r2SCAN+rVV10//rev-vdW-DF2 gives the reaction IrF6* + Si* → IrF5* + SiF* on Si-terminated IrSi(011) (axes b < a < c) (remark: the same calculation in rev-vdW-DF2 missed its lab check; the path may rise further; only an estimate, as no saddle converged; further bonds break past the saddle) an energy barrier measured from the isolated adsorbed reactants of 0.45 eV.
optB88-vdW//rev-vdW-DF2 predicts that the MoO₂Br₂ + SiCl₃ → MoO₂Br + SiBrCl₃ reaction with all species adsorbed on the Si-terminated (112) surface of the tetragonal phase of MoSi₂ (remark: the same calculation in rev-vdW-DF2 missed its lab check; further bonds break past the saddle) has an energy barrier measured from the isolated adsorbed reactants of 0.81 eV.
r2SCAN+rVV10//rev-vdW-DF2 predicts that *RuOF₄ + *Zn → *RuOF₃ + *ZnF on Ru(0001) (remark: the same calculation in rev-vdW-DF2 missed its lab check; the saddle is only one stage's, and another may be higher; DFT didn't follow the whole path; the top lies below the separated reactants or products) has an energy barrier measured from the isolated adsorbed reactants of -0.01 eV.
RPBE//rev-vdW-DF2 predicts that the reaction Ir(Cp)* + H* → Ir* + CpH* on Al/Ir-terminated IrAl(110) (remark: only an estimate, as no saddle converged) has an energy barrier measured from the isolated adsorbed reactants of 3.12 eV.
rev-vdW-DF2 predicts that the surface reaction H₂O* + Cl* → HCl* + OH* on the Si-terminated TaSi₂(101̄2) surface (remark: this method missed its lab check) has an energy barrier measured from the isolated adsorbed reactants of 0.55 eV.
r2SCAN+rVV10//rev-vdW-DF2 predicts that the reaction AlCl3* + CoCl2* → AlCl4* + CoCl* on Al/Co-terminated CoAl(110) (remark: the same calculation in rev-vdW-DF2 missed its lab check; the energy of spin polarization is rev-vdW-DF2's; may be too high, as its change with spin is borrowed; only an estimate, as no saddle converged; the slab's lower magnetic state isn't used) has an energy barrier measured from the isolated adsorbed reactants of 1.16 eV.
r2SCAN+rVV10//rev-vdW-DF2 gives the reaction Mo(Cp)* + O* → Mo(cyclo[CCHCHCHCH])* + OH* on Mo(321) (remark: the same calculation in rev-vdW-DF2 missed its lab check) an energy barrier measured from the isolated adsorbed reactants of 1.24 eV.
r2SCAN+rVV10//rev-vdW-DF2 gives the reaction TiI4* + AlH3* → AlH3I* + TiI3* on Al-terminated γ-TiAl(110) (remark: the same calculation in rev-vdW-DF2 missed its lab check; the energy of spin polarization is rev-vdW-DF2's; an adsorbed state has a lower form, perhaps behind a barrier; only an estimate, as no saddle converged; the slab's lower magnetic state isn't used; further bonds break past the saddle; the top lies below the separated reactants or products) an energy barrier measured from the isolated adsorbed reactants of -0.09 eV.